DFT results

Crystal	Case	Method	Remark	Result
perovskite (CaTiO3)_8 containing 5 substitutional Sn at Ti positions	one quasi-random cell, stress-free, space group P1, pseudocubic axes a ≤ b ≤ c, single domain at 0 K and fixed strain	r2SCAN+rVV10 with PBEsol's Born charges and ε∞	not checked against measurements; seems to include a switch that may be irreversible; r2SCAN+rVV10 overestimates undoped CaTiO3's permittivity	εr along a between E = −1 and +1 MV/cm 88.7; induced polarization P_ind (1 MV/cm, E ∥ a, stiffer sense) 2.73 μC cm⁻²; Wst (1 MV/cm, E ∥ a, stiffer sense) 1.33 J/cm³; induced polarization along the a axis at 1 MV/cm for the softer field polarity 12.80 μC cm⁻²; energy stored per unit volume at 1 MV/cm along a, in the more easily polarised sense 5.52 J/cm³
perovskite-structured CaTiO3	stress-free, space group Pnma, pseudocubic axes a ≤ b ≤ c, single domain at 0 K and fixed strain	PBEsol	the same calculation in r2SCAN+rVV10 missed its lab check; the soft mode is very sensitive to the pseudopotentials; its symmetry isn't settled; r2SCAN+rVV10 overestimates undoped CaTiO3's permittivity	effective dielectric constant along the c axis over a ±1 MV/cm field range 208; change in c-axis polarization from 0 to 1 MV/cm 18.33 μC cm⁻²; charged energy density for a c-axis field of 1 MV/cm 5.11 J/cm³
perovskite-structured CaZrO3	(001) film at -2% biaxial strain, space group P21/m, pseudocubic axes a ≤ b, single domain at 0 K and fixed strain	r2SCAN+rVV10 with PBEsol's Born charges and ε∞	not checked against measurements	through-thickness large-signal dielectric constant κ for a ±1 MV/cm field swing 35.2; P_ind normal to the film (E = 1 MV/cm) 3.03 μC cm⁻²; energy-storage density W at 1 MV/cm normal to the film 1.50 J/cm³
TiO2:Zr (rutile, 1 Zr_Ti in 8 f.u.)	(101) film clamped to the lattice of RuO2, space group P1, the ideal rutile cell's axes, single domain at 0 K and fixed strain	LDA	the same calculation in r2SCAN+rVV10 missed its lab check; functionals disagree on whether it's polar; for one orientation of the dopants; the cell is polar, so this may be a frozen ferroelectric's response; undoped rutile TiO2 comes out much too soft	through-thickness large-signal dielectric constant κ for a ±1 MV/cm field swing 235; induced out-of-plane polarisation at a field of 1 MV/cm, in the stiffer sense 18.54 μC cm⁻²; stored energy density U (E = 1 MV/cm, out of plane, stiffer polarity) 7.17 J/cm³
perovskite-structured SrZrO3	(110) film at +2% biaxial strain, space group Pnma, pseudocubic axes a ≤ b, single domain at 0 K and fixed strain	PBEsol	not checked against measurements	through-thickness large-signal dielectric constant κ for a ±1 MV/cm field swing 36.6; P_ind normal to the film (E = 1 MV/cm) 3.16 μC cm⁻²; energy-storage density W at 1 MV/cm normal to the film 1.58 J/cm³
rutile TiO2	(110) film at +0.5% biaxial strain, space group Ima2, the ideal rutile cell's axes a ≤ b, single domain at 0 K and fixed strain	PBEsol	the same calculation in r2SCAN+rVV10 missed its lab check; undoped rutile TiO2 comes out much too soft	through-thickness large-signal dielectric constant κ for a ±1 MV/cm field swing 195; P_ind normal to the film (E = 1 MV/cm) 17.19 μC cm⁻²; energy-storage density W at 1 MV/cm normal to the film 7.15 J/cm³
perovskite (SrTiO3)_4 containing 1 substitutional Zr at Ti positions	(110) film at -2% biaxial strain, space group P1, pseudocubic axes a ≤ b, single domain at 0 K and fixed strain	PBEsol	the same calculation in r2SCAN+rVV10 missed its lab check; for one orientation of the dopants; the cell is polar, so this may be a frozen ferroelectric's response; omits the quantum motion that keeps real SrTiO3 non-polar	through-thickness large-signal dielectric constant κ for a ±1 MV/cm field swing 75.1; induced out-of-plane polarisation at a field of 1 MV/cm, in the stiffer sense 5.32 μC cm⁻²; stored energy density U (E = 1 MV/cm, out of plane, stiffer polarity) 2.59 J/cm³
rutile (110) TiO2/HfO2 SL	1 and 3 cation planes in turn, stress-free, space group Pm, the ideal rutile cell's axes a ≤ b, single domain at 0 K and fixed strain	LDA	the same calculation in r2SCAN+rVV10 missed its lab check; the cell is polar, so this may be a frozen ferroelectric's response; undoped rutile TiO2 comes out much too soft	mean out-of-plane relative permittivity over a field sweep of ±1 MV cm⁻¹ 31.3; out-of-plane ΔP at E = 1 MV/cm 2.69 μC cm⁻²; stored energy density ∫E dP from 0 to 1 MV/cm normal to the layers 1.34 J/cm³
(111)-oriented SrTiO3/LaScO3 perovskite superlattice	2 and 2 cation planes in turn, stress-free, space group P1, pseudocubic axes a ≤ b ≤ c, single domain at 0 K and fixed strain	PBEsol	the same calculation in r2SCAN+rVV10 missed its lab check; the cell is polar, so this may be a frozen ferroelectric's response; omits the quantum motion that keeps real SrTiO3 non-polar	mean out-of-plane relative permittivity over a field sweep of ±1 MV cm⁻¹ 52.7; polarization induced by 1 MV/cm (normal to the layers, in the stiffer sense) 4.45 μC/cm²; energy density stored at 1 MV/cm (normal to the layers, in the stiffer sense) 2.19 J/cm³; polarization induced by 1 MV/cm (normal to the layers, in the softer sense) 4.69 μC/cm²; energy density stored at 1 MV/cm (normal to the layers, in the softer sense) 2.35 J/cm³
(Al, Ta) co-doped rutile TiO2 with 1 Al and 1 Ta on Ti sites in 8 formula units	lowest arrangement found, (101) film clamped to the lattice of RuO2, space group P1, the ideal rutile cell's axes, single domain at 0 K and fixed strain	LDA	the same calculation in r2SCAN+rVV10 missed its lab check; for one orientation of the dopants; undoped rutile TiO2 comes out much too soft	through-thickness large-signal dielectric constant κ for a ±1 MV/cm field swing 101; induced out-of-plane polarisation at a field of 1 MV/cm, in the stiffer sense 8.29 μC cm⁻²; stored energy density U (E = 1 MV/cm, out of plane, stiffer polarity) 4.04 J/cm³
(La, Al) co-doped Ruddlesden-Popper Sr4Ti3O10 (2 La on Sr sites and 2 Al on Ti sites per 2 formula units)	lowest arrangement found, stress-free, space group P1, the ideal Ruddlesden-Popper cell's axes a ≤ b, single domain at 0 K and fixed strain	PBEsol	the same calculation in r2SCAN+rVV10 missed its lab check; functionals disagree on whether it's polar; the cell is polar, so this may be a frozen ferroelectric's response	secant permittivity along b between ±1 MV/cm 55.1; field-induced polarization at 1 MV/cm along the b axis, for the stiffer field polarity 4.79 μC cm⁻²; ESD at 1 MV/cm along b (stiffer bias polarity) 2.36 J/cm³; P_ind along b at 1 MV/cm (softer field polarity) 4.79 μC cm⁻²; b-axis energy storage density (ESD) at 1 MV/cm in the softer sense 2.37 J/cm³
rutile TiO2	(100) film clamped to the lattice of MoO2, space group C2, the ideal rutile cell's axes, single domain at 0 K and fixed strain	LDA	the same calculation in r2SCAN+rVV10 missed its lab check; one mode may be slightly unstable; undoped rutile TiO2 comes out much too soft	through-thickness large-signal dielectric constant κ for a ±1 MV/cm field swing 100; P_ind normal to the film (E = 1 MV/cm) 8.78 μC cm⁻²; energy-storage density W at 1 MV/cm normal to the film 4.59 J/cm³
Be-doped anatase TiO2 with 1 Be substituting for Ti and 1 oxygen vacancy per 16 formula units	lowest arrangement found, stress-free, space group P1, the ideal anatase cell's axes a ≤ b, single domain at 0 K and fixed strain	PBEsol	the same calculation in r2SCAN+rVV10 missed its lab check; the cell is polar, so this may be a frozen ferroelectric's response	secant permittivity along b between ±1 MV/cm 51.9; field-induced polarization at 1 MV/cm along the b axis, for the stiffer field polarity 4.41 μC cm⁻²; ESD at 1 MV/cm along b (stiffer bias polarity) 2.17 J/cm³; P_ind along b at 1 MV/cm (softer field polarity) 4.61 μC cm⁻²; b-axis energy storage density (ESD) at 1 MV/cm in the softer sense 2.30 J/cm³
TiO2:Hf (rutile, 1 Hf_Ti in 8 f.u.)	(110) film clamped to the lattice of MoO2, space group Cm, the ideal rutile cell's axes a ≤ b, single domain at 0 K and fixed strain	PBEsol	the same calculation in r2SCAN+rVV10 missed its lab check; for one orientation of the dopants; the cell is polar, so this may be a frozen ferroelectric's response; undoped rutile TiO2 comes out much too soft	through-thickness large-signal dielectric constant κ for a ±1 MV/cm field swing 86.3; P_ind normal to the film (E = 1 MV/cm) 7.56 μC cm⁻²; energy-storage density W at 1 MV/cm normal to the film 3.68 J/cm³
(111)-oriented SrTiO3/SrSnO3 perovskite superlattice	2 and 2 cation planes in turn, stress-free, space group Pc, pseudocubic axes a ≤ b ≤ c, single domain at 0 K and fixed strain	r2SCAN+rVV10 with PBEsol's Born charges and ε∞	this method missed its lab check; omits the quantum motion that keeps real SrTiO3 non-polar	mean out-of-plane relative permittivity over a field sweep of ±1 MV cm⁻¹ 32.1; polarization induced by 1 MV/cm (normal to the layers, in the stiffer sense) 2.74 μC/cm²; energy density stored at 1 MV/cm (normal to the layers, in the stiffer sense) 1.37 J/cm³; polarization induced by 1 MV/cm (normal to the layers, in the softer sense) 2.77 μC/cm²; energy density stored at 1 MV/cm (normal to the layers, in the softer sense) 1.39 J/cm³
rutile TiO2 with 4 La for Ti and 2 O vacancies in 8 formula units	lowest arrangement found, stress-free, space group Cc, the ideal rutile cell's axes a ≤ b, single domain at 0 K and fixed strain	r2SCAN+rVV10 with PBEsol's Born charges and ε∞	this method missed its lab check; the rutile cell is probably only metastable; the rutile cell is partly reconstructed; undoped rutile TiO2 comes out much too soft	effective dielectric constant along the c axis over a ±1 MV/cm field range 25.4; ΔPc at 1 MV/cm (E ∥ c, stiffer sense) 2.15 μC cm⁻²; stored energy density at 1 MV/cm along c (stiffer field polarity) 1.07 J/cm³; dielectric polarization induced by a c-axis bias of 1 MV/cm of the softer polarity 2.17 μC cm⁻²; stored energy density W at E = 1 MV/cm (E ∥ c, softer sense) 1.08 J/cm³